transition-state theory on HSE06-D3(BJ)//r2SCAN+rVV10 gives the reaction O-H* + WCl6 → O-WCl5* + HCl (first ligand exchange) on α-cristobalite SiO2(101) with a single-silanol density of 4.9 nm⁻² (1.63 nm² cell) (remark: r2SCAN+rVV10 missed its lab check on barriers; a lower path may exist) a log10(k_f/s⁻¹) at 300 °C starting from the adsorbed pre-reaction complex of 4.9 and a log10(k_f/s⁻¹) at 400 °C starting from the adsorbed pre-reaction complex of 5.9.

r2SCAN on r2SCAN+rVV10 geometries predicts that a Zr atom (bonded to 3 N and 5 C) of intact adsorbed ZrCp(NMe2)3 on clean Ge(100)-p(2×2) with buckled dimers (coverage 0.78 per nm²) (remark: less sure, as electrons probably drifted into a level that the hole pulls down) has a QTAIM charge of Zr in the presence of the core hole, including the hole's charge of 2.00 e and a gain in QTAIM electron population of the adsorbate due to the core hole (exaggerates the charge transfer) of 0.50.

harmonic transition-state theory on optB88-vdW//rev-vdW-DF2 predicts that the reaction Ti(cyclo[CCHCHCHCH])(CH3)2(Cp)* → Ti(CH3)2(Cp)* + cyclo[CCHCHCHCH]* on Si/Ti-terminated C54-TiSi2(131) (axes a < b < c) (remark: the same calculation in rev-vdW-DF2 missed its lab check on barriers; an adsorbate's ring lies on the surface, and has nearly left its metal) has a decadic logarithm of the forward rate coefficient in s⁻¹ at 200 °C of 4.3, a decadic logarithm of the forward rate coefficient in s⁻¹ at 300 °C of 6.0 and a decadic logarithm of the forward rate coefficient in s⁻¹ at 400 °C of 7.1.

PBEsol ΔSCF on HSE06 geometries predicts that a Ga atom (bonded to 3 N at 1.95 to 2.00 Å; 1.9 Å from the defect's centre; 4.1 Å into the GaN from the interface at the N face (000-1) of GaN) at an N vacancy (charge 0; spin moment 1 μB; 3.6 Å into the GaN from the interface at the N face (000-1) of GaN) in a stack of pseudomorphic Al0.25Ga0.75N/GaN(0001) (remark: atoms' shifts narrowly missed their lab check; one small model of the interface; the alloy is an ordered stand-in; the mean of any spin-split line; includes a move of the unpaired electrons, which photoemission may not show) has a shift in the gallium 2p core-electron binding energy from its mean inside the pristine GaN of -0.23 eV.

hybrid DFT (HSE06) predicts that a technetium atom occupying an aluminum lattice site (Tc_Al) in wurtzite aluminum nitride (charge +1, spin 1/2, about Cs symmetry) has a total spin population on the Al atoms of 0.05 electrons, a total spin population on the N atoms of 0.15 electrons and a total spin population on the Tc atoms of 0.80 electrons.

r2SCAN+rVV10 on r2SCAN geometries predicts that an Zn atom inserted into amorphous Y2O3 (charge +1, Fermi level at mid-gap, mean over cells' lowest sites) (remark: not checked against measurements; a learned potential made the glass; the glass settled further in some cells) has an E_sol (ref. bulk Zn) of 0.09 eV and a solution energy with a gas-phase Zn atom as reference of -1.60 eV.

r2SCAN-D4 on a saddle from the learned potential OrbMol-v2 predicts that the ligand redistribution Ta(CH3)3Cl2(g) + Zn(C2H5)2(g) → Ta(C2H5)(CH3)2Cl2(g) + Zn(C2H5)(CH3)(g) (remark: not checked against measurements; DFT didn't confirm this saddle) has a TS electronic energy relative to the isolated reactants (singlet surface, step 1 of 2) of 30.8 kJ/mol.

HSE06 on r2SCAN geometries gives an In atom (bonded to 5 O; to 6 O without the defect; 2.59 Å from the defect) at an O vacancy with one H 3.6 Å away (charge -1; as H on metal; the missing O was bonded to 3 In and 1 Ga; the metals nearest to the vacant site are Ga at 1.3 Å, In at 1.7 Å, In at 2.6 Å, In at 2.6 Å and In at 3.7 Å) in amorphous In-Ga-O with In:Ga = 3:1 (remark: such values missed their lab check, which had only other elements; a learned potential made the glass; metals trap two of the electrons, and in HSE06 such forms are almost never as stable as charge +1) a ¹¹⁵In quadrupolar coupling constant C_Q of -158 MHz.

r2SCAN + transition-state theory gives a-InGaZnO (In:Ga:Zn = 2:1:2) with one O atom replaced by F (mean over sites) (remark: a learned potential made the glass; not checked against measurements; a lower hop is often missed; one hop doesn't show how mobile it is) a log10 of the lowest-barrier hop rate per second, charge +1, F moving to another site, at 100 °C of -5.7, a log10 of the lowest-barrier hop rate per second, charge +1, F moving to another site, at 250 °C of -0.3 and a log10 of the lowest-barrier hop rate per second, charge +1, F moving to another site, at 400 °C of 2.7.

r2SCAN+rVV10 on r2SCAN geometries predicts that the recoil ejection of In from the surface of bare In0.5Ga0.5As(110) (kick 50° from the outward normal at a random open azimuth to the In atom, which has 3 In-As bonds to the surface and lies 0.71 Å below the highest atom, 1.46 nm² cell at 0 K) (remark: not checked against measurements) has a neutral In removal energy at frozen geometry of 5.56 eV.

DFT (r2SCAN) gives an O atom (bonded to 3 Ga; 3.60 Å from the defect) at interstitial H (charge +1; as a hydroxyl; nearest metals Zn at 2.3 Å, Ga at 2.6 Å, Ga at 2.6 Å, Zn at 2.6 Å and Zn at 2.7 Å) in amorphous Ga-Zn-O with Ga:Zn = 1:1 (remark: not checked against measurements; a learned potential made the glass; without the cell's charged background, about 0.2 eV higher per unit of positive charge; with the core hole its sign may differ) an O 1s binding energy shift in the initial-state approximation, relative to the O mean in the pristine film of 0.70 eV and an initial-state O 1s core-level shift (CLS) from the same atom's binding energy in the pristine structure of 0.08 eV.

LAK ΔSCF on r2SCAN geometries gives an In atom (with a share of the trapped electrons; neighbours O at 2.09, 2.19, 2.27 and 2.56 Å; nearest metal In at 3.20 Å; 1.71 Å from the defect) at an O vacancy with one H 3.4 Å away (charge -1; as H on metal; the missing O was bonded to 3 In and 1 Zn; the metals nearest to the vacant site are In at 1.7 Å, In at 2.0 Å, In at 2.4 Å, In at 2.5 Å and Zn at 3.7 Å) in amorphous In-Zn-O with In:Zn = 5:1 (remark: not checked against measurements; a learned potential made the glass; the structure isn't a minimum in HSE06; it may ionize in a larger cell; metals trap two of the electrons, and in HSE06 such forms are almost never as stable as charge +1; without the cell's charged background, about 0.2 eV higher per unit of positive charge) an In 3d BE shift vs. mean In BE of the defect-free film of -0.34 eV.

r2SCAN+rVV10 gives a B atom (in BCl2; bonded to 2 Cl, and to 3 Co of the surface) of the adsorbed product of the step BCl3 → BCl2* + Cl* on bare Co(0001) (coverage 1.19 per nm²) (remark: the product may have lower forms) a B–Cl bond length of 1.83 Å, a closest B–Co contact distance to the surface of 2.07 Å, a longest B–Co(surf) bond length of 2.09 Å and a vertical distance above the highest heavy atom of the adsorbate-free surface of 1.6 Å.

DFT (r2SCAN) predicts that a C3≡Si• dangling bond near the Al2O3/4H-SiC(0001) interface (0.9 Å into the 4H-SiC from interface 1, the Si face, (0001), of 4H-SiC against Al2O3, total charge 0, reaction: Si-H → bare Si + H on a nearby anion) (remark: one path at one site in one model; only H's modes are counted; the same calculation in HSE06 missed its lab check) has a forward-barrier shift from zero-point motion with hydrogen of -0.087 eV, a ZPE correction to the forward barrier (D) of -0.062 eV, a ΔZPE of the reverse barrier with hydrogen of -0.135 eV, a zero-point correction to the reverse barrier with deuterium of -0.095 eV, a reaction-energy shift from zero-point motion for ¹H of 0.048 eV and a zero-point energy contribution to ΔE of reaction, with deuterium of 0.034 eV.

DFT (r2SCAN) gives AlN, layered hexagonal, buckling suppressed by constraint, cation-site dopants Ca (16.7%) and Zr (16.7%) (clamped to the wurtzite phase's (0001) plane at +3% biaxial strain, one quasi-random Al32Ca8Zr8N48 cell) (remark: not checked against measurements) a film energy relative to the wurtzite-type film of 160.9 meV per formula unit.

DFT (r2SCAN) predicts that the 11 non-hydroxyl O atoms (those within 4 Å of the defect) at interstitial H (charge +1; as a hydroxyl; nearest metals Zn at 2.4 Å, Ga at 2.4 Å, Zn at 2.6 Å, In at 2.7 Å and Ga at 3.3 Å) in amorphous phase of In-Ga-Zn-O with 1:1:4 cation stoichiometry (remark: not checked against measurements; a learned potential made the glass; includes a lasting rearrangement of the glass; without the cell's charged background, about 0.2 eV higher per unit of positive charge) has a mean initial-state O 1s core-level shift (CLS) in binding energy vs. the same atoms without the defect of 0.01 eV.